Simulation summary

formula; system; theory; remark; integrated IR absorption intensity per cell, polarised along the surface normal [km/mol]
clean Si(111)-2×2 with adatoms; band of the antisymmetric deformation of CH3 bonded to Si (2 modes per cell) at the reacting site after the step SiH3CH3(g) → SiH2CH3* + H* (at an adatom and the nearest rest atom (bare Si and bare Si)), 1.5 nm² per periodic cell; rev-vdW-DF2; "not checked against measurements; the product may have lower forms"; 0.5